Crystal; Functional; Remark; log10 k∞ (s⁻¹), upper bound, 200 °C; log10 k∞ (s⁻¹), upper bound, 300 °C; log10 k∞ (s⁻¹), upper bound, 400 °C
gas-phase reaction WO2I2 → WO2I + I; a collision-limit estimate on PBE0-D3(BJ); not checked against measurements; -17.0; -11.0; -6.8